{"formula": "alpha-UH2O4", "case": "+2% (100) biaxial strain", "xc": "DFT-r2SCAN", "hole conductivity effective mass (directional harmonic mean) [m_0]": 1.975, "strain-induced change in total energy [meV per atom]": 2.484, "mean in-plane stress (negative in compression) [GPa]": 1.722}
{"formula": "C3H6N8", "sg": "P-1, #2", "case": "at p = 0.5 GPa", "xc": "rVV10", "remark": "doubtful", "hole conductivity effective mass (directional harmonic mean) [m_0]": 2.442}